Computed values

formula & space group & theory & heat of formation [eV per atom] \\
\hline
MnCoSi4 & Cmce & r2SCAN & -0.30 \\
Cs2FeO4 & Pnma & r2SCAN+U & -1.42 \\
Sn$_{3}$Sb$_{2}$Te$_{2}$ & R$\bar{3}$m, #166 & r2SCAN & -0.07 \\
Ag$_{3}$Hg$_{2}$AsI$_{4}$ & I$\bar{4}$m2, #119 & r2SCAN & -0.24 \\
CsLiBe$_{2}$I$_{3}$Br$_{3}$ & P1, #1 & r2SCAN+rVV10 & -1.25 \\
FeCo$_{3}$Ni$_{2}$ & Cmmm, #65 & r2SCAN & -0.03 \\
NbMo4N3 & C2/m & LDA & -0.73 \\
Ca2Mg3In & R-3m & r2SCAN & -0.27 \\